Within PBEsol, the Ti-Ir compound TiIr2 in Cmmm is found to have a density of states within about 0.2 eV of the Fermi level of 0.592 states/eV per atom, a shear modulus (Hill average) of 147.9 GPa, a Young's modulus (Hill average) of 379.8 GPa, a Poisson's ratio (Hill average) of 0.284, a longitudinal speed of sound in a polycrystal of 5.413 km/s and a transverse speed of sound in a polycrystal of 2.973 km/s.
Within WC, the titanium silicide TiSi in Cmmm is found to have a density of states within about 0.2 eV of the Fermi level of 0.550 states/eV per atom and a mean Fermi velocity of 4.267 10⁵ m/s.
Within HSE06, AuAg2Sn4 in C2/m (-1.5% biaxial strain in the (001) plane) is found to have a density of states within about 0.2 eV of the Fermi level of 0.329 states/eV per atom.
Ti2Ag3 in I4/mmm was studied in rMS-RPBEl, where its density of states within about 0.2 eV of the Fermi level equals 0.651 states/eV per atom, its spin polarisation near the Fermi level equals 3.69 % and its largest spin moment on one atom equals 0.816 μB.
Within HSE06, the Ca-Tl-Bi compound CaTl2Bi2 in I4/mmm is found to have a density of states within about 0.2 eV of the Fermi level of 0.453 states/eV per atom and an energy relative to the P63/mmc structure of -9.30 meV/atom.
the Pt-Al compound Pt8Al in I4/mmm (under uniaxial strain of -3% in the [001] direction) was studied in SCAN, where its density of states within about 0.2 eV of the Fermi level equals 0.844 states/eV per atom.
Within OFR2, ErZrCo2 in Fm-3m is found to have a density of states within about 0.2 eV of the Fermi level of 0.562 states/eV per atom, a mean Fermi velocity of 3.728 10⁵ m/s, a spin polarisation near the Fermi level of 8.81 % and a largest spin moment on one atom of 2.642 μB.
Within r2SCAN, the Ti-Ta-Cr compound Ti2TaCr in P4/mmm is found to have a density of states within about 0.2 eV of the Fermi level of 1.349 states/eV per atom and a mean Fermi velocity of 3.203 10⁵ m/s.
Sc4AuAg2Cd in R-3m was studied in WC, where its density of states within about 0.2 eV of the Fermi level equals 0.888 states/eV per atom.
Within AM05, MAX-phase Ti2GaN is found to have a density of states within about 0.2 eV of the Fermi level of 0.408 states/eV per atom.
MnCoCd2 in P4/mmm was studied in r2SCAN, where its density of states within about 0.2 eV of the Fermi level equals 0.345 states/eV per atom, its mean Fermi velocity equals 7.255 10⁵ m/s, its spin polarisation near the Fermi level equals -14.68 %, its largest spin moment on one atom equals 4.087 μB and its orbital moment of the most magnetic element equals 0.000 μB.
Within r2SCAN, the Cr-Ru-Fe-Ga compound CrRuFeGa in F-43m (fixed CrRuFeAl cell) is found to have a density of states within about 0.2 eV of the Fermi level of 0.753 states/eV per atom, a mean Fermi velocity of 2.124 10⁵ m/s, a spin polarisation near the Fermi level of -34.48 % and a largest spin moment on one atom of 2.354 μB.